Calculated properties

trigonal intermetallic CoAu2CuSn4 [P3m1, No. 156], V_Sn^× center (next to 3 Au and 3 Cu), supercell of 32 atoms by rMS-RPBEl -> density of states within about 0.4 eV of the Fermi level 0.527 states/eV per atom
tetragonal calcium magnesium nickel germanide CaMgNiGe2 [I-4m2, No. 119], Sc_Ca center, substitution level 1/5 by WC -> density of states within about 0.4 eV of the Fermi level 0.405 states/eV per atom
ZrNbCN [P3m1], Hf substituting for Zr (site 3 of 3), 16.7% Hf by DFT (r2SCAN) -> density of states within about 0.4 eV of the Fermi level 0.259 states/eV per atom
Fe3Pt2Ni5 [P4/mmm], Co substituting for Ni (site 2 of 3), 20% Co by AM05 -> density of states within about 0.4 eV of the Fermi level 1.125 states/eV per atom, spin polarisation near the Fermi level -44.14 %, net spin moment of the cell 12.64 μB, largest spin moment on one atom 2.683 μB
tetragonal cobalt nickel selenide Co5NiSe8 [I-4m2, No. 119], V_Co^× center (4-fold site), supercell of 28 atoms by hybrid DFT (HSE06) (remark: doubtful: the cells may be in different spin or electronic states, so their differences needn't come from the stated change) -> density of states within about 0.4 eV of the Fermi level 0.399 states/eV per atom
orthorhombic intermetallic Mg5PdZn2 [Fmmm, No. 69], Cu_Pd center, substitution level 1/4 by SOGGA (remark: doubtful) -> density of states within about 0.4 eV of the Fermi level 0.313 states/eV per atom
VTaO4 [P2/c], neutral Ta interstitial, 24-atom cell by DFT (PBEsol) -> density of states within about 0.4 eV of the Fermi level 0.275 states/eV per atom, spin polarisation near the Fermi level 28.86 %, net spin moment of the cell 5.021 μB, largest spin moment on one atom 1.816 μB
cubic intermetallic ScWCr4 [F-43m, No. 216], V_Cr^× center, supercell of 24 atoms by r2SCAN+rVV10 -> density of states within about 0.4 eV of the Fermi level 0.754 states/eV per atom
orthorhombic intermetallic MnFePt2Ni4 [Pmm2, No. 25], V_Mn^× center, supercell of 32 atoms by r2SCAN+rVV10 -> density of states within about 0.4 eV of the Fermi level 0.586 states/eV per atom, spin polarisation near the Fermi level -39.88 %, net spin moment of the cell 38.58 μB, largest spin moment on one atom 3.877 μB
Co3PtPd [R3m], neutral Pt-on-Pd antisite, 35-atom cell by DFT (r2SCAN) -> density of states within about 0.4 eV of the Fermi level 0.898 states/eV per atom, spin polarisation near the Fermi level -67.32 %, net spin moment of the cell 44.55 μB, largest spin moment on one atom 2.110 μB
Cu3AsS4 [Pmn21] by hybrid DFT (HSE06) -> density of states within about 0.4 eV of the Fermi level 0.001 states/eV per atom
tetragonal titanium tungsten silicide Ti2WSi2 [P4/mbm, No. 127], V_Ti^× center, supercell of 30 atoms by r2SCAN+SOC -> density of states within about 0.4 eV of the Fermi level 0.436 states/eV per atom
triclinic Hf2Pt3Se5Te5 [P1, No. 1], Li_i^× center, supercell of 30 atoms by r2SCAN+D3(BJ) -> density of states within about 0.4 eV of the Fermi level 0.332 states/eV per atom
cubic barium tantalum niobium oxide Ba2TaNbO6 [Fm-3m, No. 225] by DFT (PBEsol) -> density of states within about 0.4 eV of the Fermi level 0.254 states/eV per atom, shear modulus (Hill average) 99.56 GPa, Young's modulus (Hill average) 253.6 GPa, elastic constant C11 356.9 GPa, elastic constant C12 101.2 GPa, elastic constant C44 84.15 GPa
CuAl2Se4 [P-42m], P substituting for Se, 1 in 16 by hybrid DFT (HSE06) -> density of states within about 0.4 eV of the Fermi level 0.308 states/eV per atom
Ag3CuIn [Pnma] by DFT (r2SCAN) -> density of states within about 0.4 eV of the Fermi level 0.259 states/eV per atom
Hf4Ta4Te3Se [I4mm] by r2SCAN+SOC -> density of states within about 0.4 eV of the Fermi level 0.564 states/eV per atom
trigonal NpH3 (neptunium trihydride) [P-3m1, No. 164], La_Np center, substitution level 1/12 by DFT (r2SCAN) -> density of states within about 0.4 eV of the Fermi level 0.323 states/eV per atom, spin polarisation near the Fermi level 6.22 %, net spin moment of the cell 3.819 μB, largest spin moment on one atom 3.667 μB
tetragonal InBi (indium bismuthide) [I4/m, No. 87], H_i^× center, supercell of 24 atoms by DFT (PBEsol) -> density of states within about 0.4 eV of the Fermi level 0.479 states/eV per atom
tetragonal rubidium palladium fluoride Rb2PdF5 [P4/mmm, No. 123] by DFT (LDA) -> density of states within about 0.4 eV of the Fermi level 0.080 states/eV per atom
tetragonal lanthanum iridium germanide LaIr2Ge [I41/amd, No. 141], V_Ir^× center (site 2 of 3), supercell of 32 atoms by DFT (r2SCAN) -> density of states within about 0.4 eV of the Fermi level 0.434 states/eV per atom
BaSbAs [P3m1], Si substituting for As, 1 in 9 by r2SCAN+rVV10 -> density of states within about 0.4 eV of the Fermi level 0.340 states/eV per atom
monoclinic Zr2Ru3NiSiGe2 [Pm, No. 6] by LAK -> density of states within about 0.4 eV of the Fermi level 0.574 states/eV per atom
rhombohedral Ge2BiGaTe5 [R3m, No. 160], Al_Ge center (site 1 of 2), 25% Al doping by TASK -> density of states within about 0.4 eV of the Fermi level 0.238 states/eV per atom